Relaxed structures from a DFT study of these cases:
- tricarbonyl(trimethylenemethane)ruthenium adsorbed on a full inhibitor layer of 1-octanethiol (bound by OctSH → C8H17S* + ½ H2; 5.7 per nm²) on bare Ru(0001)
- the reaction Ru(tmm)(CO)3 → Ru(tmm)(CO)2* + CO* (Ru(tmm)(CO)3 = tricarbonyl(trimethylenemethane)ruthenium) at a full inhibitor layer of 1-octanethiol (bound by OctSH → C8H17S* + ½ H2; 5.7 per nm²) on bare Ru(0001)
- the reaction [C8H17S]* + Ru(tmm)(CO)3 → [C8H17S]Ru(tmm)(CO)2* + CO (Ru(tmm)(CO)3 = tricarbonyl(trimethylenemethane)ruthenium) at a full inhibitor layer of 1-octanethiol (bound by OctSH → C8H17S* + ½ H2; 5.7 per nm²) on bare Ru(0001)
- the reaction Ru(tmm)(CO)3 → C7H5O3Ru* + H* (by C-H scission; Ru(tmm)(CO)3 = tricarbonyl(trimethylenemethane)ruthenium) at a full inhibitor layer of 1-octanethiol (bound by OctSH → C8H17S* + ½ H2; 5.7 per nm²) on bare Ru(0001)
- tricarbonyl(trimethylenemethane)ruthenium adsorbed on a full inhibitor layer of 1-octanethiol (bound by OctSH → C8H17S* + ½ H2; 5.7 per nm²), less one molecule per cell, on bare Ru(0001)
- the reaction Ru(tmm)(CO)3 → Ru(tmm)(CO)2* + CO* (Ru(tmm)(CO)3 = tricarbonyl(trimethylenemethane)ruthenium) at a full inhibitor layer of 1-octanethiol (bound by OctSH → C8H17S* + ½ H2; 5.7 per nm²), less one molecule per cell, on bare Ru(0001)
- the reaction [C8H17S]* + Ru(tmm)(CO)3 → [C8H17S]Ru(tmm)(CO)2* + CO (Ru(tmm)(CO)3 = tricarbonyl(trimethylenemethane)ruthenium) at a full inhibitor layer of 1-octanethiol (bound by OctSH → C8H17S* + ½ H2; 5.7 per nm²), less one molecule per cell, on bare Ru(0001)
- the reaction Ru(tmm)(CO)3 → C7H5O3Ru* + H* (by C-H scission; Ru(tmm)(CO)3 = tricarbonyl(trimethylenemethane)ruthenium) at a full inhibitor layer of 1-octanethiol (bound by OctSH → C8H17S* + ½ H2; 5.7 per nm²), less one molecule per cell, on bare Ru(0001)

They can include metastable forms and reference structures, such as a clean host or a free molecule. Learned potentials proposed many of the starting structures, and made any amorphous part.

A slab (C72H153Ru100S9), relaxed in r2SCAN+rVV10 with the first 50 atoms held:
334
Lattice="13.485 0 0 -6.7425 11.6784 0 0 0 32.5" pbc="T T F"
Ru 0 1.557 6
Ru 2.697 1.557 6
Ru 5.394 1.557 6
Ru 8.091 1.557 6
Ru 10.788 1.557 6
Ru -1.349 3.893 6
Ru 1.348 3.893 6
Ru 4.045 3.893 6
Ru 6.742 3.893 6
Ru 9.439 3.893 6
Ru -2.697 6.229 6
Ru 0 6.229 6
Ru 2.697 6.229 6
Ru 5.394 6.229 6
Ru 8.091 6.229 6
Ru -4.046 8.564 6
Ru -1.349 8.564 6
Ru 1.348 8.564 6
Ru 4.045 8.564 6
Ru 6.742 8.564 6
Ru -5.394 10.9 6
Ru -2.697 10.9 6
Ru 0 10.9 6
Ru 2.697 10.9 6
Ru 5.394 10.9 6
Ru 1.348 0.779 8.126
Ru 4.045 0.779 8.126
Ru 6.742 0.779 8.126
Ru 9.439 0.779 8.126
Ru 12.136 0.779 8.126
Ru 0 3.114 8.126
Ru 2.697 3.114 8.126
Ru 5.394 3.114 8.126
Ru 8.091 3.114 8.126
Ru 10.788 3.114 8.126
Ru -1.349 5.45 8.126
Ru 1.348 5.45 8.126
Ru 4.045 5.45 8.126
Ru 6.742 5.45 8.126
Ru 9.439 5.45 8.126
Ru -2.697 7.786 8.126
Ru 0 7.786 8.126
Ru 2.697 7.786 8.126
Ru 5.394 7.786 8.126
Ru 8.091 7.786 8.126
Ru -4.046 10.121 8.126
Ru -1.349 10.121 8.126
Ru 1.348 10.121 8.126
Ru 4.045 10.121 8.126
Ru 6.742 10.121 8.126
Ru -0.001 1.541 10.238
Ru 2.714 1.562 10.249
Ru 8.094 1.551 10.247
Ru 10.783 1.559 10.245
Ru -1.358 3.894 10.239
Ru 4.059 3.891 10.227
Ru -2.688 6.231 10.246
Ru -0.005 6.226 10.244
Ru 2.69 6.234 10.224
Ru 5.395 6.228 10.231
Ru 8.099 6.223 10.244
Ru 4.04 8.57 10.232
Ru -5.397 10.89 10.234
Ru 0.003 10.892 10.219
Ru 5.384 10.897 10.231
Ru 5.398 1.568 10.272
Ru 1.356 3.892 10.259
Ru 6.729 3.888 10.283
Ru 9.444 3.899 10.251
Ru -4.039 8.567 10.261
Ru -1.347 8.567 10.259
Ru 1.348 8.567 10.251
Ru 6.739 8.566 10.261
Ru -2.687 10.903 10.271
Ru 2.703 10.901 10.252
Ru 6.768 0.744 12.315
Ru 9.45 0.741 12.284
Ru 1.379 0.804 12.288
Ru 4.049 0.768 12.337
Ru 12.117 0.802 12.297
Ru 0.001 3.096 12.285
Ru 2.7 3.117 12.317
Ru 8.129 3.087 12.316
Ru 10.786 3.081 12.333
Ru -1.337 5.444 12.301
Ru 1.395 5.43 12.307
Ru 4.076 5.435 12.26
Ru 9.512 5.422 12.312
Ru 6.782 5.494 12.322
Ru -2.68 7.832 12.342
Ru 0.031 7.764 12.345
Ru 2.728 7.798 12.298
Ru 5.396 7.791 12.298
Ru 8.106 7.785 12.311
Ru -4.09 10.116 12.334
Ru -1.336 10.117 12.329
Ru 1.34 10.149 12.272
Ru 4.028 10.134 12.346
Ru 6.752 10.133 12.3
Ru 5.41 3.152 12.578
S 2.575 1.652 14.108
S 6.872 2.106 14.112
S 0.019 6.071 14.057
S 8.238 6.118 14.059
S 11.934 2.221 14.169
S 3.841 8.675 14.151
S 4.893 4.821 14.284
S -1.675 8.919 14.269
S -5.557 10.292 14.279
H 10.244 0.904 15.286
H 2.87 5.601 15.331
H 6.842 8.357 15.284
H 2.058 9.804 15.304
H 7.683 4.329 15.492
H -1.232 4.665 15.513
H -3.372 10.183 15.506
H 11.886 0.324 15.621
H 0.818 1.016 15.595
C 11.251 1.215 15.579
H 5.137 1.428 15.58
H 1.124 2.769 15.643
C 3.609 4.856 15.633
C -0.835 5.675 15.65
H 2.024 8.054 15.587
C 2.668 8.938 15.579
C 7.661 9.011 15.59
C 1.593 1.782 15.685
H 3.12 3.884 15.681
C 7.865 5.386 15.705
H -1.67 6.382 15.669
H 8.577 8.418 15.655
C -2.331 9.909 15.692
H -1.734 10.825 15.694
C 6.062 1.984 15.756
H 5.797 3.015 15.997
H 6.916 5.845 15.99
H 9.841 5.073 16.513
H 7.023 0.3 16.712
H 7.922 1.81 16.833
H 10.552 2.817 16.831
H 0.846 5.049 16.831
C 8.903 5.562 16.793
H 4.833 6.191 16.776
H 4.022 10.019 16.849
H 6.387 10.23 16.816
H 2.873 0.587 16.926
C 6.912 1.381 16.858
C 2.415 1.583 16.94
C 11.282 1.998 16.876
C 4.334 5.224 16.917
C 0.038 5.788 16.88
H 9.126 6.624 16.934
H 0.516 6.775 16.907
H -2.751 8.207 16.933
C 3.395 9.122 16.895
C 7.364 9.737 16.891
H 3.244 2.3 16.978
H -1.217 2.466 16.985
H -1.087 8.755 17
C -2.127 9.108 16.966
H -5.387 10.541 17.026
H 5.14 4.502 17.091
H 4.075 8.275 17.053
H 10.033 0.646 18.017
H 8.301 3.883 18.009
H 6.66 8.028 18.021
H 1.729 8.38 18.046
H 1.828 10.13 17.991
H 11.753 0.307 18.116
C 11.019 1.124 18.098
H -1.291 4.609 18.1
C 8.342 4.978 18.093
C -0.787 5.583 18.149
H 2.781 6.132 18.12
C 7.4 8.835 18.118
C 2.436 9.22 18.08
H 0.74 1.004 18.17
H 5.213 1.326 18.182
C 1.55 1.746 18.187
C 6.248 1.692 18.198
H 1.058 2.729 18.16
H 2.841 4.382 18.225
C 3.47 5.28 18.169
H 7.299 5.308 18.2
H -1.585 6.335 18.179
H 8.381 8.346 18.173
C -2.423 9.888 18.24
H -3.47 10.218 18.242
H 6.174 2.782 18.298
H -1.814 10.801 18.257
H 10.125 5.01 19.317
H 6.969 0.046 19.394
C 6.95 1.144 19.43
H 7.999 1.47 19.435
C 11.112 1.907 19.401
H 12.083 2.42 19.438
H 10.352 2.7 19.405
H 0.815 4.894 19.41
C 4.327 5.367 19.427
C 9.089 5.363 19.361
C 0.035 5.664 19.428
H 4.976 6.253 19.368
H 9.14 6.457 19.427
C 3.162 9.209 19.419
C 7.16 9.609 19.408
H 6.153 10.045 19.392
H -5.628 10.458 19.448
H 2.844 0.64 19.505
C 2.338 1.614 19.482
H 3.138 2.367 19.5
H 5.004 4.503 19.451
H 0.566 6.625 19.457
H -2.755 8.159 19.477
H 3.785 8.306 19.48
H -1.1 8.738 19.488
C -2.147 9.073 19.497
H 3.854 10.058 19.461
H 11.719 0.258 20.641
H 9.986 0.538 20.629
C 10.958 1.05 20.65
H 8.419 3.72 20.582
C 8.406 4.819 20.61
H 7.346 5.107 20.591
H 6.648 7.912 20.637
H 1.519 8.428 20.572
C 2.235 9.26 20.625
H 1.633 10.178 20.587
H 0.681 1.006 20.715
H 5.21 1.3 20.686
C 6.263 1.61 20.709
C 1.475 1.765 20.727
H 0.961 2.737 20.699
H 6.25 2.707 20.724
H -1.324 4.547 20.667
H 2.856 4.535 20.749
C 3.527 5.404 20.719
C -0.799 5.511 20.693
H -1.582 6.28 20.707
H 2.873 6.285 20.727
H 8.347 8.346 20.675
C 7.334 8.77 20.665
C -2.422 9.834 20.786
H -3.468 10.17 20.793
H -1.811 10.745 20.806
C 11.084 1.849 21.94
H 10.332 2.649 21.949
H 10.085 5.02 21.946
C 9.026 5.297 21.915
H 5.079 6.264 21.942
H 8.997 6.394 21.946
C 7.111 9.558 21.948
H 6.918 0.004 21.984
H 2.794 0.686 22.041
C 6.908 1.103 21.989
H 7.962 1.414 22.015
C 2.268 1.65 22.021
H 3.054 2.418 22.036
H 12.06 2.352 21.958
H 5.044 4.511 21.952
H 0.796 4.827 21.968
C 4.4 5.4 21.966
C 0.021 5.603 21.973
H 0.56 6.559 21.99
H -2.772 8.112 22.028
H 3.598 8.293 21.984
H -1.108 8.667 22.029
C -2.149 9.017 22.041
C 2.98 9.202 21.952
H 3.68 10.044 22.008
H 6.087 9.955 21.959
H -5.71 10.434 21.956
H 8.386 3.647 23.131
C 8.318 4.743 23.145
H 7.25 4.98 23.08
H 1.369 8.382 23.114
H 1.437 10.132 23.12
H 11.684 0.203 23.182
H 9.957 0.502 23.178
C 10.933 1.003 23.197
H 5.155 1.272 23.22
C 6.202 1.598 23.244
H 0.872 2.738 23.24
H 6.175 2.693 23.227
H -1.352 4.518 23.218
C -0.816 5.475 23.239
H -1.588 6.252 23.237
H 6.706 7.851 23.19
H 8.381 8.364 23.197
C 7.35 8.739 23.209
C 2.061 9.232 23.166
H 0.635 1.003 23.259
C 1.409 1.782 23.271
H 2.923 4.555 23.273
C 3.598 5.42 23.26
H 2.947 6.302 23.268
C -2.408 9.79 23.327
H -3.447 10.144 23.329
H -1.782 10.689 23.334
C 6.865 1.121 24.528
C 11.072 1.813 24.478
H 12.056 2.285 24.537
H 10.323 2.609 24.519
H 5.088 4.505 24.543
H 9.948 5.063 24.544
C 8.88 5.277 24.455
C 4.471 5.407 24.506
C 0.005 5.573 24.517
H 5.148 6.267 24.521
H 8.755 6.361 24.517
C 2.817 9.201 24.487
C 7.107 9.53 24.486
H 6.075 9.889 24.532
H -5.722 10.404 24.536
H 6.879 0.028 24.583
H 2.75 0.732 24.614
H 7.902 1.464 24.584
C 2.219 1.686 24.557
H 2.97 2.48 24.606
H 0.749 4.773 24.572
H 0.546 6.523 24.564
H -2.78 8.081 24.611
H 3.451 8.313 24.558
H -1.103 8.623 24.605
C -2.141 8.968 24.579
H 3.466 10.076 24.583
H 8.377 4.835 25.318
H 2.138 9.196 25.342
H 10.946 1.191 25.366
H 6.343 1.49 25.414
H 1.586 1.77 25.443
H 3.872 5.44 25.419
H -0.625 5.505 25.406
H 7.289 8.926 25.378
H -2.325 9.544 25.488

A slab (C79H159O3Ru101S9), relaxed in r2SCAN+rVV10 with the first 50 atoms held:
351
Lattice="13.485 0 0 -6.7425 11.6784 0 0 0 37.5" pbc="T T F"
Ru 0 1.557 6
Ru 2.697 1.557 6
Ru 5.394 1.557 6
Ru 8.091 1.557 6
Ru 10.788 1.557 6
Ru -1.349 3.893 6
Ru 1.348 3.893 6
Ru 4.045 3.893 6
Ru 6.742 3.893 6
Ru 9.439 3.893 6
Ru -2.697 6.229 6
Ru 0 6.229 6
Ru 2.697 6.229 6
Ru 5.394 6.229 6
Ru 8.091 6.229 6
Ru -4.046 8.564 6
Ru -1.349 8.564 6
Ru 1.348 8.564 6
Ru 4.045 8.564 6
Ru 6.742 8.564 6
Ru -5.394 10.9 6
Ru -2.697 10.9 6
Ru 0 10.9 6
Ru 2.697 10.9 6
Ru 5.394 10.9 6
Ru 1.348 0.779 8.126
Ru 4.045 0.779 8.126
Ru 6.742 0.779 8.126
Ru 9.439 0.779 8.126
Ru 12.136 0.779 8.126
Ru 0 3.114 8.126
Ru 2.697 3.114 8.126
Ru 5.394 3.114 8.126
Ru 8.091 3.114 8.126
Ru 10.788 3.114 8.126
Ru -1.349 5.45 8.126
Ru 1.348 5.45 8.126
Ru 4.045 5.45 8.126
Ru 6.742 5.45 8.126
Ru 9.439 5.45 8.126
Ru -2.697 7.786 8.126
Ru 0 7.786 8.126
Ru 2.697 7.786 8.126
Ru 5.394 7.786 8.126
Ru 8.091 7.786 8.126
Ru -4.046 10.121 8.126
Ru -1.349 10.121 8.126
Ru 1.348 10.121 8.126
Ru 4.045 10.121 8.126
Ru 6.742 10.121 8.126
Ru 8.094 1.549 10.225
Ru 0.014 1.567 10.229
Ru 2.709 1.563 10.245
Ru 5.393 1.568 10.238
Ru 10.777 1.561 10.228
Ru -1.347 3.872 10.232
Ru 9.444 3.888 10.249
Ru -2.697 6.227 10.212
Ru 0.007 6.248 10.242
Ru 2.697 6.229 10.219
Ru 8.087 6.215 10.246
Ru -4.049 8.558 10.239
Ru -1.33 8.57 10.231
Ru 4.058 8.554 10.249
Ru -5.391 10.898 10.23
Ru -2.683 10.907 10.24
Ru 0.015 10.887 10.216
Ru 2.701 10.893 10.228
Ru 5.409 10.895 10.199
Ru 1.363 3.896 10.266
Ru 4.051 3.899 10.26
Ru 6.723 3.898 10.277
Ru 5.378 6.225 10.277
Ru 1.331 8.531 10.292
Ru 6.732 8.553 10.261
Ru 12.14 0.754 12.236
Ru -1.393 5.44 12.25
Ru 1.364 0.799 12.287
Ru 4.052 0.764 12.322
Ru 6.742 0.778 12.251
Ru 9.444 0.789 12.298
Ru -0.033 3.094 12.336
Ru 2.687 3.091 12.338
Ru 8.125 3.086 12.297
Ru 10.814 3.097 12.327
Ru 9.473 5.441 12.284
Ru 6.805 5.481 12.346
Ru -2.72 7.802 12.284
Ru 8.101 7.78 12.292
Ru -4.055 10.106 12.284
Ru 6.797 10.096 12.291
Ru -1.354 10.174 12.275
Ru 4.076 10.168 12.33
Ru 1.328 5.426 12.374
Ru 4.085 5.418 12.438
Ru 5.402 7.805 12.407
Ru 2.731 7.856 12.374
Ru 1.396 10.11 12.404
Ru 5.43 3.113 12.58
Ru -0.035 7.83 12.576
C 2.701 6.279 13.696
H 12.232 0.564 14.011
S -0.137 6.035 14.002
S -1.659 8.811 14.046
S 2.659 1.528 14.068
S 6.76 2.033 14.128
C 4.916 11.229 14.097
S 8.293 5.88 14.182
S 5.096 4.615 14.337
S -5.347 10.115 14.254
C 9.584 0.866 14.431
S -1.403 3.299 14.356
C 1.089 10.321 14.414
Ru 2.835 9.38 14.542
H 10.041 1.833 14.637
H 5.649 10.62 14.615
S 4.985 8.357 14.75
H 8.627 0.848 14.938
O 2.529 6.264 14.896
C 3.716 11.46 14.902
O 0.286 10.722 15.178
H 8.955 3.854 15.319
H 7.19 8.257 15.448
H 5.525 0.518 15.485
H -4.545 8.184 15.48
H 12.312 1.151 15.614
H 3.727 3.096 15.587
C 8.376 4.726 15.628
C 8.089 8.845 15.595
H 1.128 0.755 15.715
C 5.99 1.472 15.719
H -3.067 9.674 15.676
C 1.952 1.464 15.795
C -1.261 2.209 15.848
C 4.059 4.108 15.783
H 7.338 4.42 15.793
H 3.18 4.747 15.758
H -1.562 5.672 15.802
C -0.542 6.064 15.802
C -2.253 8.96 15.807
H 5.216 2.201 15.891
H 1.561 2.476 15.915
C 2.022 8.498 15.937
H 5.9 6.617 15.988
H -2.675 7.97 15.996
H 4.137 6.584 16.117
H -0.548 7.119 16.053
C 3.541 10.794 16.129
H -0.293 2.516 16.236
C 5.011 7.224 16.175
H 0.463 4.274 16.483
H 4.399 10.345 16.616
H 7.685 0.61 16.723
H 10.267 1.903 16.743
H 3.314 0.127 16.816
C 0.33 5.314 16.79
H 10.044 5.496 16.754
H 1.316 5.769 16.834
H -0.363 8.882 16.847
H 2.733 11.105 16.785
C 6.956 1.402 16.89
C 8.954 5.411 16.853
H 8.573 6.432 16.909
O 1.482 8.05 16.86
C -1.327 9.367 16.934
C -5.421 9.577 16.925
H -1.127 10.433 16.886
C 2.856 1.111 16.96
H 3.68 1.816 17.046
H 7.514 2.34 16.963
C 11.214 2.401 16.97
H 5.483 5.139 17.024
H 7.135 10.162 16.984
H -4.614 10.314 16.958
H 10.995 3.464 17.111
C 4.84 4.263 17.081
H 5.529 3.434 17.229
H 5.726 8.791 17.487
C 5.138 7.875 17.563
H 12.19 0.798 18.011
H 5.623 0.239 18.14
H 8.84 3.619 18.06
C 8.594 4.684 18.147
H 5.75 7.177 18.147
H 7.503 7.83 18.065
C 8.191 8.669 18.142
H 3.344 9.008 18.054
H 1.253 0.413 18.243
C 6.236 1.143 18.212
C 11.84 1.815 18.236
H -1.233 4.733 18.157
H 3.294 5.268 18.185
C -0.365 5.4 18.152
H -2.331 7.98 18.237
H -4.299 8.227 18.158
C 2.051 1.162 18.261
H 1.542 2.133 18.311
C 3.963 4.412 18.316
H 7.506 4.732 18.283
H -0.769 6.413 18.272
C -1.945 9.008 18.278
H 5.53 1.952 18.414
H 3.31 3.541 18.432
H 3.226 7.303 18.407
C 3.91 8.156 18.428
H -0.742 2.393 18.472
H -2.814 9.65 18.463
H 1.02 4.143 19.249
H 7.797 0.122 19.303
H 10.109 1.098 19.308
C 7.174 1.022 19.406
H 7.867 1.871 19.41
H 10.347 4.992 19.364
C 0.506 5.106 19.365
C 9.281 5.249 19.386
H 1.294 5.866 19.434
H 9.236 6.343 19.366
H -0.201 8.365 19.378
C 7.936 9.406 19.448
H 6.981 9.946 19.375
H 3.406 0.02 19.498
C 2.895 0.992 19.517
H 3.697 1.738 19.525
C 10.964 1.764 19.477
H 5.425 5.495 19.458
C -1.009 9.102 19.475
H -0.522 10.083 19.505
C 4.806 4.595 19.571
H -4.784 10.178 19.588
H 10.548 2.758 19.684
H 5.518 3.763 19.656
C 4.318 8.429 19.872
H 4.966 9.314 19.913
H 4.929 7.593 20.238
H 12.171 0.292 20.485
H 7.175 7.701 20.518
H 8.539 3.653 20.631
H -1.031 4.261 20.605
C -0.32 5.097 20.646
H 2.566 9.505 20.552
H 5.679 0.173 20.71
C 6.414 0.988 20.725
C 11.767 1.295 20.684
C 8.65 4.745 20.678
H -0.935 6.007 20.681
H -2.325 7.91 20.678
C 7.91 8.502 20.671
H 1.275 0.394 20.813
C 2.089 1.129 20.802
H -0.842 1.948 20.795
H 5.825 1.91 20.814
H 1.601 2.113 20.81
H 7.63 5.143 20.754
H 3.32 5.555 20.792
H 2.468 7.766 20.75
H -4.604 8.007 20.779
C 3.153 8.621 20.836
C -1.793 8.868 20.76
H -2.578 9.634 20.838
C 4.001 4.698 20.854
H 3.361 3.811 20.954
H 6.641 9.79 21.837
H 1.138 4.115 21.901
H 10.419 4.637 21.897
C 0.494 5.004 21.929
C 9.429 5.107 21.935
H 1.115 11.588 21.906
H 10.19 0.545 21.95
C 7.293 0.851 21.958
C 11.003 1.28 21.999
H 8.045 1.65 21.961
H 3.75 1.712 22.043
H 5.492 5.737 22.006
H 1.176 5.862 21.988
H 9.613 6.189 21.956
H -0.239 8.051 22.004
C -0.971 8.868 22.036
C 7.588 9.247 21.959
C 2.935 0.977 22.059
H 5.583 3.994 22.135
C 4.874 4.833 22.094
H -0.387 9.794 22.1
H -5.129 10.011 22.137
H -3.318 11.672 22.052
H 10.521 2.256 22.154
C 3.622 8.745 22.282
H 4.223 9.658 22.396
H 4.302 7.91 22.506
H 6.74 7.563 22.983
H 5.628 11.669 23.038
H -1.023 4.078 23.13
H 1.872 7.859 23.147
H 1.838 9.606 23.122
H 5.736 0.111 23.242
C 11.902 0.971 23.188
H -0.759 1.693 23.206
H 8.507 3.615 23.176
C 8.712 4.693 23.214
C -0.375 4.961 23.178
H 7.734 5.183 23.248
H -1.049 5.826 23.176
H -2.431 7.806 23.199
C 7.494 8.337 23.175
C 6.496 0.902 23.254
C 2.138 1.137 23.346
H 5.939 1.846 23.29
H 1.648 2.118 23.339
H 3.377 5.729 23.347
H 8.446 7.807 23.301
C -1.841 8.727 23.28
C 2.495 8.748 23.304
H -2.57 9.548 23.299
H 1.329 0.4 23.362
C 4.078 4.887 23.39
H 3.457 3.985 23.465
H 6.184 9.594 24.359
H 10.346 0.279 24.528
C 7.356 0.771 24.502
C 11.17 0.996 24.52
H 1.069 4.056 24.525
H 10.463 4.513 24.484
C 0.426 4.938 24.473
C 9.495 5.021 24.478
C 7.149 9.087 24.453
H 1.17 11.507 24.5
H 3.47 0.014 24.64
C 2.989 0.996 24.601
H 8.088 1.58 24.561
H 3.781 1.748 24.628
C 4.96 5.011 24.624
H 1.073 5.817 24.551
H 5.561 5.924 24.585
H 9.691 6.094 24.551
H -0.333 7.884 24.59
C -1.043 8.715 24.576
H 10.741 1.984 24.711
H 5.652 4.167 24.697
C 2.996 8.769 24.741
H -0.47 9.639 24.69
H -5.583 9.848 24.676
H 3.619 7.894 24.948
H 3.605 9.656 24.933
H -0.228 4.927 25.348
H 7.088 8.416 25.313
H 6.752 0.798 25.411
H 11.834 0.753 25.352
H 8.953 4.72 25.376
H -1.692 8.614 25.449
H 2.389 1.109 25.506
H 4.368 5.039 25.541
H 2.17 8.77 25.456
